Computed values

- CH2 adsorbed on Ru(0001) precovered with 1.9 (EtCp) per nm², 1.59 nm² cell: rev-vdW-DF2 (remark: this method missed its lab check on clean surfaces; the clean surface's cell may differ in width) coverage-induced change in adsorption energy from the clean surface (positive if weaker) 0.10 eV
- BCl₂ on Mo(110) with 23.2 preadsorbed B atoms per nm², cell cross-section 1.12 nm^2: r2SCAN+rVV10//rev-vdW-DF2 (remark: the same calculation in rev-vdW-DF2 missed its lab check on clean surfaces; an adsorbed state may be short-lived) coverage-induced change in adsorption energy from the clean surface (positive if weaker) 0.70 eV
- AlI₃ adsorbed on the Cl-precovered (7.8 nm⁻²), Al/Ir-terminated IrAl(110) surface, cell cross-section 1.02 nm^2: optB88-vdW//rev-vdW-DF2 (remark: the same calculation in rev-vdW-DF2 missed its lab check on clean surfaces; the layer rearranges into a higher form than its reference, and a lower one may exist; it may split as it lands; it binds differently on the clean surface) coverage-induced change in adsorption energy from the clean surface (positive if weaker) 2.33 eV
- Si3H8 adsorbed on Ni/Si-terminated NiSi(111) precovered with 2.6 Si per nm², 1.16 nm² cell: optB88-vdW//rev-vdW-DF2 (remark: the same calculation in rev-vdW-DF2 missed its lab check on clean surfaces; an adsorbed state may be short-lived) coverage-induced change in adsorption energy from the clean surface (positive if weaker) 0.03 eV
- Al(CH₃)₃ adsorbed on the mixed aluminum/nickel-terminated (110) face of NiAl already covered with 3.2 CH₂CHCH₂ species per square nanometer, cell cross-section 0.94 nm^2: rev-vdW-DF2 (remark: this method missed its lab check on clean surfaces; it binds differently on the clean surface) coverage-induced change in adsorption energy from the clean surface (positive if weaker) 0.30 eV
- PF₃ on Co/Si-terminated CoSi(100) with 15.4 preadsorbed Si atoms per nm², cell cross-section 1.56 nm^2: optB88-vdW//rev-vdW-DF2 (remark: the same calculation in rev-vdW-DF2 missed its lab check on clean surfaces; the layer is metastable; the clean surface's cell may differ in width; it binds differently on the clean surface) coverage-induced change in adsorption energy from the clean surface (positive if weaker) 1.49 eV
- HCl adsorbed on Ir(111) with a precoverage of 5.8 CO nm⁻², cell cross-section 1.03 nm^2: RPBE//rev-vdW-DF2 (remark: the same calculation in rev-vdW-DF2 missed its lab check on clean surfaces; it binds differently on the clean surface) coverage-induced change in adsorption energy from the clean surface (positive if weaker) -0.02 eV
- atomic O adsorbed on Rh(211) precovered with 1.7 (Cp) per nm², 1.78 nm² cell: optB88-vdW//rev-vdW-DF2 (remark: the same calculation in rev-vdW-DF2 missed its lab check on clean surfaces; the search may have missed a lower arrangement of the layer; the clean surface's cell may differ in width) coverage-induced change in adsorption energy from the clean surface (positive if weaker) -0.09 eV
- Al(C2H5)3 adsorbed on Al-terminated RuAl(100) precovered with 2.5 acac per nm², 1.61 nm² cell, acac: acetylacetonate: optB88-vdW//rev-vdW-DF2 (remark: the same calculation in rev-vdW-DF2 missed its lab check on clean surfaces; the clean surface's cell may differ in width) coverage-induced change in adsorption energy from the clean surface (positive if weaker) 0.34 eV
- Si₂H₆ adsorbate on a tetragonal MoSi₂(112) slab with Si termination and a pre-existing Mo adlayer of 19.4 atoms nm⁻², cell cross-section 1.24 nm^2: r2SCAN+rVV10//rev-vdW-DF2 (remark: the same calculation in rev-vdW-DF2 missed its lab check on clean surfaces; the surface itself rearranges; the layer rearranges into a lower form than its reference; an adsorbed state may be short-lived; it may split as it lands; it binds differently on the clean surface) coverage-induced change in adsorption energy from the clean surface (positive if weaker) -3.19 eV
- Co(iPr-amd)2 adsorbed on Si-terminated CoSi2(111) precovered with 5.4 Cl per nm², 1.49 nm² cell, iPr-amd: N,N'-diisopropylacetamidinate: rev-vdW-DF2 (remark: this method missed its lab check on clean surfaces; includes a transfer of charge that depends on the cell, and is probably overstated; it binds differently on the clean surface) coverage-induced change in adsorption energy from the clean surface (positive if weaker) 0.50 eV
- AlH(CH3)2 adsorbed on Al-terminated θ-CuAl2(001) precovered with 2.2 acac per nm², 1.83 nm² cell, acac: acetylacetonate: r2SCAN+rVV10//rev-vdW-DF2 (remark: the same calculation in rev-vdW-DF2 missed its lab check on clean surfaces; the surface itself rearranges; the layer rearranges into a lower form than its reference; the clean surface's cell may differ in width) coverage-induced change in adsorption energy from the clean surface (positive if weaker) 0.06 eV
- Ta((CH3)3CN)(N(CH3)2)3 adsorbed on Al-terminated Al3Ta(110) precovered with 15.1 H per nm², cell cross-section 1.86 nm^2: r2SCAN+rVV10//rev-vdW-DF2 (remark: the same calculation in rev-vdW-DF2 missed its lab check on clean surfaces; it binds differently on the clean surface) coverage-induced change in adsorption energy from the clean surface (positive if weaker) 1.59 eV